{"formula": "ZrAl", "sg": "P4/mmm", "xc": "r²SCAN+rVV10", "remark": "doubtful: it includes the strain energy of another functional's geometry", "energy of mixing from Zr and Al in the Fm-3m structure [meV/atom]": -514.6}